Computed values

* interstitial H in amorphous InGaZnO4 of low density (5.24 g/cm³), 168-atom sample no. 1: HSE06 + transition-state theory with r²SCAN prefactors (remark: a learned potential made the glass; the activation energy is too high, to judge by measurements) common logarithm of the defect's diffusion coefficient in cm² s⁻¹, charge state +1, 100 °C -16.4, common logarithm of the defect's diffusion coefficient in cm² s⁻¹, charge state +1, 200 °C -13.3, common logarithm of the defect's diffusion coefficient in cm² s⁻¹, charge state +1, 300 °C -11.2, common logarithm of the defect's diffusion coefficient in cm² s⁻¹, charge state +1, 400 °C -9.8
* interstitial H in amorphous In-Ga-O with an In/Ga atomic ratio of 1/5, number of atoms: 180, sample index: 1: HSE06 (relaxed in HSE06) + transition-state theory with r²SCAN prefactors (remark: a learned potential made the glass; the activation energy is too high, to judge by measurements) common logarithm of the defect's effective diffusion coefficient in cm² s⁻¹, 100 °C, EF = EC, trapping at charge -1 included -20.0
* interstitial H in amorphous In-W-O with an In/W atomic ratio of 5/1, number of atoms: 165, sample index: 3: HSE06 + transition-state theory with r²SCAN prefactors (remark: a learned potential made the glass; the activation energy is too high, to judge by measurements on In-Ga-Zn oxides) common logarithm of the defect's effective diffusion coefficient in cm² s⁻¹, 100 °C, EF = EC, trapping at charge -1 included -16.8, common logarithm of the defect's effective diffusion coefficient in cm² s⁻¹, 200 °C, EF = EC, trapping at charge -1 included -13.5, common logarithm of the defect's effective diffusion coefficient in cm² s⁻¹, 300 °C, EF = EC, trapping at charge -1 included -11.5, common logarithm of the defect's effective diffusion coefficient in cm² s⁻¹, 400 °C, EF = EC, trapping at charge -1 included -10.1
* vacant O site in amorphous Ga2O3, number of atoms: 180, sample index: 5: r²SCAN + transition-state theory (remark: a learned potential made the glass; not checked against measurements) common logarithm of the defect's diffusion coefficient in cm² s⁻¹, charge state +2, 100 °C -26.0, common logarithm of the defect's diffusion coefficient in cm² s⁻¹, charge state +2, 200 °C -20.4, common logarithm of the defect's diffusion coefficient in cm² s⁻¹, charge state +2, 300 °C -16.8, common logarithm of the defect's diffusion coefficient in cm² s⁻¹, charge state +2, 400 °C -14.3
* hydrogen interstitial defect in amorphous In-Sn-Zn oxide of metal composition In:Sn:Zn = 1:1:1, number of atoms: 150, sample index: 3: r²SCAN + transition-state theory (remark: a learned potential made the glass; the activation energy is too high, to judge by measurements on In-Ga-Zn oxides) common logarithm of the defect's effective diffusion coefficient in cm² s⁻¹, 300 °C, EF = EC, trapping at charge -1 included -11.5
* O vacancy in amorphous Ga–Zn–O with a cation ratio Ga:Zn of 1:5, number of atoms: 150, sample index: 7: HSE06 (relaxed in HSE06) + transition-state theory with r²SCAN prefactors (remark: a learned potential made the glass; not checked against measurements; corrected for the glass's own relaxation) common logarithm of the defect's diffusion coefficient in cm² s⁻¹, charge state +2, 100 °C -22.6, common logarithm of the defect's diffusion coefficient in cm² s⁻¹, charge state +2, 200 °C -18.1, common logarithm of the defect's diffusion coefficient in cm² s⁻¹, charge state +2, 300 °C -15.2, common logarithm of the defect's diffusion coefficient in cm² s⁻¹, charge state +2, 400 °C -13.2
* hydrogen interstitial defect in amorphous In-W-Zn oxide of metal composition In:W:Zn = 3:1:2, number of atoms: 155, sample index: 2: r²SCAN + transition-state theory (remark: a learned potential made the glass; the activation energy is too high, to judge by measurements on In-Ga-Zn oxides) common logarithm of the defect's diffusion coefficient in cm² s⁻¹, charge state +1, 100 °C -15.9, common logarithm of the defect's diffusion coefficient in cm² s⁻¹, charge state +1, 200 °C -13.1, common logarithm of the defect's diffusion coefficient in cm² s⁻¹, charge state +1, 300 °C -11.2, common logarithm of the defect's diffusion coefficient in cm² s⁻¹, charge state +1, 400 °C -10.0
* hydrogen interstitial defect in amorphous In-Ga-Zn oxide of metal composition In:Ga:Zn = 2:2:1, number of atoms: 168, sample index: 8: HSE06 (relaxed in HSE06) + transition-state theory with r²SCAN prefactors (remark: a learned potential made the glass; the activation energy is too high, to judge by measurements) common logarithm of the defect's diffusion coefficient in cm² s⁻¹, charge state +1, 100 °C -15.2, common logarithm of the defect's diffusion coefficient in cm² s⁻¹, charge state +1, 200 °C -12.4, common logarithm of the defect's diffusion coefficient in cm² s⁻¹, charge state +1, 300 °C -10.5, common logarithm of the defect's diffusion coefficient in cm² s⁻¹, charge state +1, 400 °C -9.2
* a-SnO2 with interstitial H, number of atoms: 156, sample index: 2: r²SCAN + transition-state theory (remark: a learned potential made the glass; the activation energy is too high, to judge by measurements on In-Ga-Zn oxides) common logarithm of the defect's diffusion coefficient in cm² s⁻¹, charge state +1, 100 °C -21.0, common logarithm of the defect's diffusion coefficient in cm² s⁻¹, charge state +1, 200 °C -16.8, common logarithm of the defect's diffusion coefficient in cm² s⁻¹, charge state +1, 300 °C -14.0, common logarithm of the defect's diffusion coefficient in cm² s⁻¹, charge state +1, 400 °C -12.1